DFT results

HSE gives Se vacancy in Ba3InSe4Br (I4/mcm) a (0/2+) defect level above the top of the valence band of 1.38 eV and a (0/2+) defect level below the bottom of the conduction band of 1.77 eV.
HSE predicts that the N_Se defect in Cd2ZnTe2Se (Cmc2_1) has an acceptor ionization energy (-/0) of 0.06 eV and a (-/0) defect level below the bottom of the conduction band of 1.69 eV.
HSE predicts that the H_i defect in ordered Mg0.5Zn0.5Te (I-42d) has a (-/+) defect level above the top of the valence band of 1.25 eV and a (-/+) defect level below the bottom of the conduction band of 1.54 eV.
HSE predicts that the N_Ga defect in ordered Sc0.125Ga0.875N (Cm) (site 4b at 0.34 0.25 0.17) (remark: further charges may be stable) has a (+/2+) defect level above the top of the valence band of 1.31 eV, a (+/2+) defect level below the bottom of the conduction band of 2.07 eV, a (0/+) defect level above the top of the valence band of 1.84 eV, a donor ionization energy (0/+) of 1.54 eV, an acceptor ionization energy (-/0) of 2.42 eV and a (-/0) defect level below the bottom of the conduction band of 0.97 eV.
DD-RSH-CAM gives O on N's site in Si2(CN2)N2 (Aea2) (site 8b at 0.03 0.09 0.06) a (0/+) defect level above the top of the valence band of 3.78 eV, a donor ionization energy (0/+) of 3.68 eV, an acceptor ionization energy (-/0) of 4.97 eV and a (-/0) defect level below the bottom of the conduction band of 2.49 eV.
r²SCAN predicts that the (F_i + Al_Si) complex in α-quartz SiO2 (remark: Al_Si–F_i can rearrange into a lower defect) has a (2-/-) defect level above the top of the valence band of 2.76 eV.
DD-RSH-CAM gives Zr on Y's site in SrY2O4 (Pnma) (site 4c at 0.08 0.25 0.89) (remark: further charges may be stable) a (0/+) defect level above the top of the valence band of 6.26 eV and a donor ionization energy (0/+) of 0.55 eV.
r2SCAN with HSE06 band edges predicts that the Ru_Si defect in zinc-blende Ge0.5Si0.5 (F-43m) (remark: further charges may be stable) has an acceptor ionization energy (-/0) of 0.96 eV and a (-/0) defect level below the bottom of the conduction band of 0.13 eV.
HSE predicts that F on O's site in RbSn2(PO4)3 (R-3) (site 18f at 0.03 0.83 0.1) (remark: further charges may be stable) has a (-/+) defect level above the top of the valence band of 4.54 eV and a (-/+) defect level below the bottom of the conduction band of 1.16 eV.
HSE gives the N_Se defect in BaSe2 (C2/c) a (0/+) defect level above the top of the valence band of 0.83 eV, a donor ionization energy (0/+) of 0.81 eV, an acceptor ionization energy (-/0) of 1.21 eV and a (-/0) defect level below the bottom of the conduction band of 0.43 eV.
HSE gives interstitial Mn in 4H-SiC (P63mc) a (+/2+) defect level above the top of the valence band of 0.87 eV, a (+/2+) defect level below the bottom of the conduction band of 2.28 eV, a (0/+) defect level above the top of the valence band of 2.58 eV, a donor ionization energy (0/+) of 0.56 eV, an acceptor ionization energy (-/0) of 2.76 eV and a (-/0) defect level below the bottom of the conduction band of 0.38 eV.
r²SCAN predicts that C on Si's site next to Ge on Si's site in beta-Si3N4 (P63/m) (remark: the host may rearrange around C_Si–Ge_Si(-4); some electrons of C_Si–Ge_Si(-4) may be the host's own; C_Si–Ge_Si(-4) may not be converged) has a (4-/2-) defect level above the top of the valence band of 4.43 eV.
r2SCAN with HSE06 band edges gives the H_i defect in ordered GaSb0.125As0.875 (F-43m) a (-/+) defect level above the top of the valence band of 0.65 eV and a (-/+) defect level below the bottom of the conduction band of 0.27 eV.
r2SCAN with HSE06 band edges predicts that the Li_Zn defect in Mg2ZnP2 (P3m1) has an acceptor ionization energy (-/0) of 0.01 eV and a (-/0) defect level below the bottom of the conduction band of 1.64 eV.
r2SCAN with HSE06 band edges predicts that the Zn_S defect in hexagonal ZnS has a (+/2+) defect level above the top of the valence band of 1.79 eV, a (+/2+) defect level below the bottom of the conduction band of 1.65 eV, a (0/+) defect level above the top of the valence band of 1.96 eV, a donor ionization energy (0/+) of 1.48 eV, an acceptor ionization energy (-/0) of 2.72 eV and a (-/0) defect level below the bottom of the conduction band of 0.72 eV.
DD-RSH-CAM predicts that Li on Mg's site in Bi6MgO8(SO4)2 (C2) has a (0/+) defect level above the top of the valence band of 0.92 eV, a donor ionization energy (0/+) of 4.44 eV, an acceptor ionization energy (-/0) of 1.71 eV and a (-/0) defect level below the bottom of the conduction band of 3.65 eV.
r2SCAN with HSE06 band edges gives the O_i defect in RbSmO2 (R-3m) (remark: 4f levels left out) a (0/+) defect level above the top of the valence band of 0.72 eV, a donor ionization energy (0/+) of 4.21 eV, a (2-/0) defect level above the top of the valence band of 3.18 eV and a (2-/0) defect level below the bottom of the conduction band of 1.75 eV.
r2SCAN with HSE06 band edges predicts that interstitial N in Sm2O2(CN2) (P-3m1) (remark: further charges may be stable; 4f levels left out) has an acceptor ionization energy (-/0) of 2.23 eV, a (-/0) defect level below the bottom of the conduction band of 2.81 eV, a (2-/-) defect level above the top of the valence band of 3.21 eV, a (2-/-) defect level below the bottom of the conduction band of 1.84 eV, a (3-/2-) defect level above the top of the valence band of 3.56 eV and a (3-/2-) defect level below the bottom of the conduction band of 1.49 eV.
HSE gives the V_As defect in SrAs2O6 (P-31m) a (0/2+) defect level above the top of the valence band of 1.46 eV, a (0/2+) defect level below the bottom of the conduction band of 4.13 eV, an acceptor ionization energy (-/0) of 2.16 eV, a (-/0) defect level below the bottom of the conduction band of 3.43 eV, a (3-/-) defect level above the top of the valence band of 3.98 eV and a (3-/-) defect level below the bottom of the conduction band of 1.61 eV.
r2SCAN with HSE06 band edges gives the Sr_Ag defect in ordered AgCd0.5Zn1.5GaS4 (P1) (site 1a at 0.49 0.32 0.52) a (0/+) defect level above the top of the valence band of 2.63 eV and a donor ionization energy (0/+) of 0.04 eV.
r2SCAN with HSE06 band edges gives the Nd_Li defect in Li2HfO3 (C2/c) (site 4e at 0 0.24 0.25) (remark: 4f levels left out) a (+/2+) defect level above the top of the valence band of 5.07 eV, a (+/2+) defect level below the bottom of the conduction band of 0.95 eV, a (0/+) defect level above the top of the valence band of 5.26 eV, a donor ionization energy (0/+) of 0.76 eV, an acceptor ionization energy (-/0) of 5.66 eV and a (-/0) defect level below the bottom of the conduction band of 0.35 eV.
HSE gives Mg on Hf's site in monoclinic HfO2 (P21/c) (remark: the host may rearrange around Mg_Hf(+1)) a (0/+) defect level above the top of the valence band of 0.61 eV and a donor ionization energy (0/+) of 5.08 eV.
r²SCAN gives the (V_O + N_O) complex in sinoite (Si2N2O) a (+/2+) defect level above the top of the valence band of 0.24 eV, a (0/+) defect level above the top of the valence band of 1.13 eV, an acceptor ionization energy (-/0) of 1.47 eV and a (2-/-) defect level above the top of the valence band of 5.51 eV.
DD-RSH-CAM gives the Si_Al defect in K3AlAs2 (P-1) (site 2i at 0.17 0.11 0.51) (remark: further charges may be stable) a (-/+) defect level above the top of the valence band of 1.52 eV and a (-/+) defect level below the bottom of the conduction band of 0.09 eV.
r2SCAN+rVV10 with HSE06 band edges predicts that the V_Mg defect in ordered Mg0.2Cd0.8Te (R3m) has a (2-/-) defect level above the top of the valence band of 0.80 eV and a (2-/-) defect level below the bottom of the conduction band of 0.98 eV.
DD-RSH-CAM predicts that the H_i defect in K2NiF4-type Ca2GeO4 has a (-/+) defect level above the top of the valence band of 4.64 eV and a (-/+) defect level below the bottom of the conduction band of 2.01 eV.
r2SCAN with HSE06 band edges predicts that the Ga_Ge defect in cristobalite-type GeO2 (P4_12_12) has an acceptor ionization energy (-/0) of 2.39 eV and a (-/0) defect level below the bottom of the conduction band of 3.06 eV.
r2SCAN with HSE06 band edges gives the K_Ba defect in NaBa3TaO6 (R-3c) an acceptor ionization energy (-/0) of 0.99 eV and a (-/0) defect level below the bottom of the conduction band of 3.93 eV.
HSE predicts that the H_i defect in BaMg2Bi2 (P-3m1) has a (-/+) defect level above the top of the valence band of 0.20 eV and a (-/+) defect level below the bottom of the conduction band of 0.93 eV.
HSE predicts that the V_Zn defect in ordered Cd0.5Zn0.5Se (I-42d) (remark: further charges may be stable) has a (0/2+) defect level above the top of the valence band of 0.38 eV, a (0/2+) defect level below the bottom of the conduction band of 1.52 eV, an acceptor ionization energy (-/0) of 0.72 eV, a (-/0) defect level below the bottom of the conduction band of 1.18 eV, a (2-/-) defect level above the top of the valence band of 0.74 eV and a (2-/-) defect level below the bottom of the conduction band of 1.16 eV.
HSE predicts that the Si_Al defect in CuHg2AlSe4 (I-4) has a (0/+) defect level above the top of the valence band of 0.87 eV and a donor ionization energy (0/+) of 0.00 eV.
r2SCAN with HSE06 band edges predicts that the Tm_Ba defect in high-temperature BaGeO3 (remark: 4f levels left out) has a (-/+) defect level above the top of the valence band of 4.07 eV and a (-/+) defect level below the bottom of the conduction band of 1.42 eV.